DFT results

[PBEsol ΔSCF on r²SCAN+rVV10 geometries] F/a-Al2O3 at 7.2 F atoms nm⁻², surface Al atom (bonded to 2 F and 2 O; 1.0 Å below the surface's top heavy atom) (remark: its lab check passed, but had no case like this; one small patch, and a learned potential made the glass; the surface is metastable, as it has a lower form; its calibration, in a metal, may not carry over): Al 2p3/2 BE (vs. E_vac, one-point calibration to experiment) = 80.93 eV